Simulation summary

At the PBEsol level, CsMgF3 (No. 221) (initial symmetry I4/mcm) shows a formation energy of -3.21 eV per atom. According to PBEsol, Hg5BeS3Se3 (No. 156) has a formation energy of -0.24 eV per atom. At the r2SCAN level, Li2HgSnS2Te2 (No. 1) shows a formation energy of -0.66 eV per atom. According to PBEsol, BaCaGeS4 (P21/m) has a formation energy of -1.46 eV per atom. According to r2SCAN, ordered K2CuAs0.5Sb0.5 (No. 38) has a formation energy of -0.44 eV per atom. According to PBEsol, TiIr2B4 (Immm) has a formation energy of -0.54 eV per atom. According to PBEsol, Zn4NiAuGa2 (No. 123) has a formation energy of -0.06 eV per atom. At the r2SCAN+D4 level, Ba5Sb2OSe (No. 123) (remark: doubtful: it includes the strain energy of another functional's geometry) shows a formation energy of -1.89 eV per atom.